Simulation summary

Q: What does PBEsol give for monoclinic ordered Ga0.125Al0.875P (Pm) (ε_[010] = -1%, uniaxial)?
A: The lowest optical phonon at the zone centre (negative if imaginary) is 88.41 cm⁻¹, the mean electronic relative permittivity is 8.650 and the long-wavelength refractive index (mean over directions) is 2.941.